DFT results

* amorphous Ga-Zn mixed oxide with a molar Ga-to-Zn ratio of 5:1, 13 O atoms (those within 4 Å of the defect) at interstitial H (charge -1; as H on metal; nearest metals Ga at 1.5 Å, Ga at 1.8 Å, Ga at 3.0 Å, Ga at 3.1 Å and Ga at 3.2 Å): r2SCAN (remark: not checked against measurements; a learned potential made the glass; usually not the lowest form at this charge; without the cell's charged background, about 0.2 eV higher per unit of positive charge) initial-state contribution to the mean oxygen 1s binding-energy shift from the same atoms in the absence of the defect -0.23 eV
* SiF₃CH₃* on Ni/Si-terminated NiSi(111): detailed balance with unit sticking on rev-vdW-DF2 (remark: this method missed its lab check on binding energies) common logarithm of the desorption rate coefficient k_des in s⁻¹ at 200 °C 12.6, common logarithm of the desorption rate coefficient k_des in s⁻¹ at 300 °C 13.0, common logarithm of the desorption rate coefficient k_des in s⁻¹ at 400 °C 13.3
* amorphous SiO2 with 4.1 OH per nm², C atom (in a molecule with no bond to the surface; bonded to 3 H and C; C-C 1.52 Å; one of 2 alike) of intact adsorbed Zr(NEtMe)4, coverage 0.69 per nm²: PBEsol ΔSCF on r²SCAN+rVV10 geometries (remark: not checked against measurements; one small patch, and a learned potential made the glass; the surface is metastable, as it has a lower form; at best metastable, as a reacted form is lower) core-level C 1s binding-energy shift (relative to C bonded to 3 H and C in gaseous Zr(NEtMe)4) 0.02 eV
* solid Co(C8H7F3NO2)2 (C8H7F3NO2 has SMILES Cc1nc(C=C([O-])C(F)(F)F)oc1C), molecular crystal, space group P21/c, Z = 4 in the primitive cell: rev-vdW-DF2 (remark: this method missed its lab check on differences between like compounds; this functional's sublimation energies depend on the pseudopotentials) static energy of sublimation ΔE_sub, phonons and molecular vibrations excluded 140.8 kJ/mol, ΔH_sub(298 K) estimated as ΔE_static − 2RT 135.9 kJ/mol, energy cost of breaking up the lattice into free molecules without geometry relaxation 151.3 kJ/mol, negative of the intramolecular strain energy in the crystal -10.5 kJ/mol
* monoclinic HfO₂ [No. 14], O vacancy paired with Al substituting for Hf, q = 0, S = 1/2, 3-fold coordinated O site with a mean Hf–O distance of 2.08 Å, approximate C1 symmetry: r²SCAN on HSE06 geometries summed spin population Σρ(Al) 0.06 electrons, summed spin population Σρ(Hf) 0.59 electrons, summed spin population Σρ(O) 0.35 electrons
* gaseous FeF2(CO)4, name: tetracarbonyldifluoroiron: binary-encounter-Bethe (BEB) theory on Hartree-Fock orbitals with an ωB97M-V threshold (remark: not checked against measurements; Hartree-Fock's electronic state may differ from DFT's; a ground state's spin is unsure) electron-impact total ionization cross section (TICS) at 10 eV 0.0274 Å², electron-impact total ionization cross section (TICS) at 12 eV 0.140 Å², electron-impact total ionization cross section (TICS) at 15 eV 0.444 Å², electron-impact total ionization cross section (TICS) at 20 eV 1.91 Å², electron-impact total ionization cross section (TICS) at 30 eV 6.32 Å², electron-impact total ionization cross section (TICS) at 50 eV 11.3 Å²
* otherwise clean Si(001)-2×1 at ε∥ = −3.0%, reaction GeH3* → GeH2* + H* (decomposition of an adsorbed fragment; the group's H moves to a surface Si atom that is two bonds from its site, and its Ge atom bonds to a surface Si atom that is bonded to its site) at the two atoms of one dimer (Si-GeH3 and Si-H), 2.22 nm² slab cell: RPBE//r²SCAN+rVV10 (remark: r2SCAN+rVV10 missed its lab check on barriers; a bare dimer is flat rather than buckled in some state; a state with two lone dangling bonds may have a lower, spin-polarized form) forward reaction barrier, Ea,fwd 0.89 eV, Ea,rev 0.52 eV
* amorphous In-Zn mixed oxide with a molar In-to-Zn ratio of 1:1, O atom (neighbours In at 2.05 Å (which has 5 O), In at 2.05 Å (5 O), In at 2.08 Å (6 O)), undefected host, quenched structure no. 2, broadening width 1 eV, energies corrected to reproduce the experimental peak in ZnO: r²SCAN with half a core hole (remark: not checked against measurements; a learned potential made the glass) O K-edge XAS peak cross-section (1st of 2 peaks) 1.08 Mb, O K-edge absorption cross section at the 2nd of 2 peaks 0.44 Mb
* single adsorbed copper atom on (110)-oriented molybdenum strained 3% in biaxial tension: PBEsol (remark: the same calculation in r2SCAN+rVV10 missed its lab check on metal adatoms) adatom adsorption energy, E_ads = E(slab+atom) − E(slab) − E(atom) -3.764 eV
* HF₂⁻-mediated Ga–N bond scission in the GaN model cluster Ga(OH)₂(H₂O)-NHGa(OH)₂(H₂O) in water, 3 additional explicit water molecules, 1 M etchant, pathway in which the metal first binds the incoming group: LC-ωPBE-D3(BJ)/SMD//B3LYP-D4 (remark: this method missed its lab check; includes the metal's uptake of water; the metal may hold too few waters; forms with a further bridge, which can be much lower, were left out) free energy of the product complex with respect to the isolated reactants at 25 °C -25.2 kJ/mol
* 2×1-reconstructed Ge(001), otherwise Cl-terminated, reaction SiH4(g) → SiH3* + H* (dissociative adsorption) at the two atoms of one dimer (bare Ge and bare Ge), 2.56 nm² slab cell: transition-state theory on HSE06-D3(BJ)//r²SCAN+rVV10 (remark: r2SCAN+rVV10 missed its lab check on barriers) common logarithm of the barrier-crossing frequency per free site, in s⁻¹, from the gas at 1 Torr and 300 °C 3.2, common logarithm of the barrier-crossing frequency per free site, in s⁻¹, from the gas at 1 Torr and 400 °C 3.2, common logarithm of the barrier-crossing frequency per free site, in s⁻¹, from the gas at 1 Torr and 500 °C 3.3
* rutile TiO₂ with 1 Ti replaced by Al and 1 interstitial hydrogen in a supercell of 8 formula units, lowest-energy config. found, stress σ = 0, s.g. P1: r²SCAN+rVV10 (remark: not checked against measurements) normalized projection of the VBM onto O atoms 0.97, fraction of Ti character at the bottom of the conduction band 0.94, fraction of O character at the bottom of the conduction band 0.06
* gallium nitride GaN, Pt substituting for Ga, charge q = 0, 2S = 3, n_def = 1×10²⁰ cm⁻³, direction-averaged: r²SCAN + T-matrix and Boltzmann transport (remark: this method missed its lab check; leaves out scattering by the defect's spin or reorientation) κL reduction at 300 K 61 %, additional thermal resistivity at 300 K 6.6 m K/kW
* Pca2_1 ZrO₂:(Al,Si) with 12.5% Al and 6.25% Si on the cation sublattice and 3.12% charge-compensating V_O on the O sublattice, stress-free, Zr₂₆Al₄Si₂O₆₂ SQS supercell, one configuration: r²SCAN+rVV10 (remark: the polar phase is strongly distorted) average AIM (Bader) charge of Al 2.60 e, average AIM (Bader) charge of Zr 2.68 e, average AIM (Bader) charge of Si 3.30 e, average AIM (Bader) charge of O -1.40 e
* bare Cu(100), ordered monolayer of the thiol C11H24S (R-SH → RS* + ½ H2, R = undecyl), 5.26 molecules per nm², 2 per cell: rev-vdW-DF2 (remark: this kind of calculation missed its lab check; without the metal adatoms that real thiolates bind; such tilts were far too large) mean chain tilt from the substrate normal 23 °
* clean (111) surface of aluminum, recoil ejection of Al from the surface, kick 50° from the outward normal at a random open azimuth to the Al atom, which has 9 Al-Al bonds to the surface and is outermost, 0.83 nm² cell at 0 K, one trajectory after a recoil of 6.658 eV: r²SCAN molecular dynamics spin moment inside the atomic spheres of the aluminum at 81.51 fs 0.00 Bohr magnetons, spin moment inside the atomic spheres of the aluminum at 98.33 fs 0.00 Bohr magnetons, spin moment inside the atomic spheres of the aluminum at 119.93 fs 0.10 Bohr magnetons, spin moment inside the atomic spheres of the aluminum at 143.37 fs 0.11 Bohr magnetons